Task: estimate the HSE06 result for MnRe5Cd2Ge4 (#65) (remark: not the ground state).
Answer: E_form 0.3 eV per atom

Q: What does HSE06 give for the Fe4Co3(100) surface (#139) (4.2 Å slab) (remark: doubtful: it includes the strain energy of another functional's geometry)?
A: The γ_surf is 2.7 J/m2.

Q: What does PET-OMat-S (machine-learned potential) give for Co5RuGe2Si (Amm2)?
A: The E_form is -0.2 eV per atom.

Q: What does HSE06 give for Au6Ag15Zn10Ni2 (#12) (middle impurity pair)?
A: The average DOS within approximately ±0.4 eV of the Fermi level is 0.258 states/eV per atom.

Task: estimate the HSE06 result for the Sc2CoSi2(010) surface (#12) (5.9 Å slab).
Answer: calculated energy band gap 0.0 eV

Task: estimate the r2SCAN+D3(BJ) result for a sheet of MgSn2O3 (Pmm2) (2 layers).
Answer: cleavage energy E_cl 0.5 J/m2

Q: What does r2SCAN give for neutral V_As (8-fold site) in Ca2La4As3N2 (#139) (33-atom supercell)?
A: The mean outward relaxation of the nearest neighbours around the defect is 0.045 Å and the maximum host-atom displacement is 0.067 Å.

Task: estimate the r2SCAN+D3(BJ) result for the Ca2LaZn2Ga2(11-20) surface (#166) (4.4 Å slab) (remark: doubtful: it includes the strain energy of another functional's geometry).
Answer: γ_surf 1.1 J/m2

Q: What does r2SCAN give for Bi_Si in thortveitite (scandium pyrosilicate) (substituted fraction x = 1/8)?
A: The lattice parameter along the a axis is 6.519 Å, the b-axis lattice constant is 8.609 Å, the lattice parameter c is 4.775 Å, the mean dopant–neighbour distance over the 4 closest atoms is 2.075 Å and the ΔV/V (per-atom volumes) is 3.030 %.

Task: estimate the r2SCAN result for Al5GaS6 (#8) (remark: doubtful: it includes the strain energy of another functional's geometry).
Answer: E_form -1.0 eV per atom

Task: estimate the optPBE-vdW result for the KZnSb(11-20) surface (#187) (6.7 Å slab) (remark: doubtful: it includes the strain energy of another functional's geometry).
Answer: γ_surf 0.5 J/m2

Q: What does r2SCAN give for Ti_Lu in KLi2LuSb2 (#164) (substituted fraction x = 1/4)?
A: The lattice parameter along the a axis is 4.653 Å, the lattice parameter c is 8.420 Å, the mean dopant–neighbour distance over the 12 closest atoms is 3.084 Å and the ΔV/V (per-atom volumes) is -1.597 %.

Q: What does r2SCAN+SOC give for a neutral La-on-Pd antisite in LaPdZnGe2 (I-4m2) (25-atom cell) (remark: doubtful: the average over energy may be far from the value at the Fermi level itself, and can even change the other way)?
A: The average DOS within approximately ±0.4 eV of the Fermi level is 0.319 states/eV per atom.

Task: estimate the LDA result for neutral H_i in UFe4Al8 (#12) (26-atom supercell).
Answer: average DOS within approximately ±0.4 eV of the Fermi level 1.019 states/eV per atom, degree of spin polarisation around E_F 20.86 % and net magnetic moment of the simulation cell (spin only) 11.56 μB

Q: What does r2SCAN give for the (11-20) surface of CoNi2Zn (R-3m) (5.0 Å film)?
A: The average DOS within approximately ±0.2 eV of the Fermi level is 0.855 states/eV per atom, the degree of spin polarisation around E_F is -67.14 % and the max. atomic spin moment m_s is 2.130 μB.

Q: What does MACE-MPA-0 (machine-learned potential) give for Co2NiCu2 (#107)?
A: The E_form is 0.1 eV per atom.